Calculated properties

formula	space group	case	theory	remark	substitution energy [eV]
Ga4Te2SeS	P3m1	Si substituting for Ga (site 4 of 4), 1 in 16	LDA	doubtful: it includes the strain energy of another functional's geometry	1.28
hexagonal MoTaS₄	P-6m2	Re_Mo, substituted fraction x = 1/4	PBE+D3(BJ)	-	1.27
rhombohedral ZrHfAl₄C₅	R3m	B_C (site 4 of 5), substituted fraction x = 1/15	rev-vdW-DF2	doubtful: it includes the strain energy of another functional's geometry	2.12
SnGe2Si2	Cm	As substituting for Si (site 3 of 4), 1 in 12	LDA	doubtful	0.12
rhombohedral Al₃CuHf₂	R-3m	Si_Al, substituted fraction x = 1/12	PET-MAD-S 1.6 (machine-learned potential)	-	-0.03
rhombohedral ordered Hf₀.₅Zr₀.₅C	R-3m	P_C, substituted fraction x = 1/14	LDA	doubtful: it includes the strain energy of another functional's geometry	0.18
hexagonal MoSeTe	P-6m2	Bi_Se, substituted fraction x = 1/8	PBE	doubtful: it includes the strain energy of another functional's geometry	1.93
tetragonal ordered Hf₀.₅Zr₀.₂₅Ti₀.₂₅O₂	I-42m	La_Zr, substituted fraction x = 1/4	PET-OMAD-S (machine-learned potential)	-	4.77
hexagonal WMg₂B₆	P6/mmm	Pb_Mg, substituted fraction x = 1/8	PBEsol	-	3.75
trigonal ordered Cd₀.₅Zn₀.₅O	P3m1	Fe_Zn, biaxially strained by -0.75% in the ordered crystal's own (0001) plane, 1 out of 9	PBEsol	doubtful	0.79
Sn2GeSTe2	P3m1	Bi substituting for Ge, 1 in 4	PET-OMAD-S (machine-learned potential)	-	-0.08
HgZnC2O6	R-3	Bi substituting for Hg, 1 in 4	SevenNet-0 (machine-learned potential)	-	-2.18
Rb4Pd3Ni3S8	C2	Cr substituting for Ni (site 3 of 3), 1 in 6	PBEsol	doubtful: it includes the strain energy of another functional's geometry	0.00
MoNbTe4	P-6m2	W substituting for Mo, 1 in 4	MACE-MPA-0 (machine-learned potential)	doubtful: it includes the strain energy of another functional's geometry	0.68
trigonal silicon carbide	P3m1	B_C (site 5 of 5), substituted fraction x = 1/20	PBE	-	2.03
Ti2GeSi3	C2221	As substituting for Ge, 1 in 4	PBE	doubtful: it includes the strain energy of another functional's geometry	-0.28
monoclinic Ga₂InAs₃	P2₁	Si_Ga (site 1 of 2), substituted fraction x = 1/8	PBE+D3	doubtful: it includes the strain energy of another functional's geometry	1.08
rock-salt AgCl	Fm-3m	Pb substituting for Ag, 1 in 16	PBEsol	doubtful: it includes the strain energy of another functional's geometry	-0.03
cubic sodium oxide	Fm-3m	Li_Na, substituted fraction x = 1/32	PBE+D3(BJ)	-	-0.45
Mo6IrPt	Pm-3	Ag substituting for Pt, 1 in 4	MACE-MPA-0 (machine-learned potential)	-	2.16
anatase-type tin dioxide	I4₁/amd	Bi_Sn, substituted fraction x = 1/10	LDA	-	2.71
Ag	Fm-3m	Fe substituting for Ag, 1 in 27	PET-OMat-S (machine-learned potential)	-	1.31
cubic hafnium(IV) nitride	-	Ge_N, substituted fraction x = 1/16	PBEsol	-	7.07
orthorhombic ReMo₂TaS₈	Pmm2	Br_S (next to 1 Mo and 2 Ta), substituted fraction x = 1/16	rev-vdW-DF2	-	0.19
In2GaP3	P3m1	Ge substituting for In (site 2 of 2), 1 in 8	PW91	doubtful: it includes the strain energy of another functional's geometry	0.97
trigonal Ta₂ZrC₃	P-3m1	vanadium dopant on a Zr site, substituted fraction x = 1/4	SevenNet-0 (machine-learned potential)	-	1.87
Hf4TiC2N3	Cm	Bi substituting for Hf (site 2 of 4), 1 in 12	PBE	doubtful: it includes the strain energy of another functional's geometry	8.83
orthorhombic ZnMg₂S₃	Immm	Cu_Zn, substituted fraction x = 1/5	MACE-MPA-0 (machine-learned potential)	-	1.30
cubic calcium hydride fluoride	F-43m	Ba_Ca, substituted fraction x = 1/8	SevenNet-l3i5+D3(BJ) (machine-learned potential)	-	0.58
trigonal MoNbS₃Se	P3m1	Br_S (site 2 of 3), substituted fraction x = 1/12	PBE+D3(BJ)	-	0.51
triclinic TeSe₅	P1	Bi_Se (site 1 of 5), substituted fraction x = 1/25	PET-OMAD-S (machine-learned potential)	-	-0.14
monoclinic Al₃PAs₂	Cm	Mg_Al (site 2 of 6), substituted fraction x = 1/18	PET-OMat-S (machine-learned potential)	-	0.53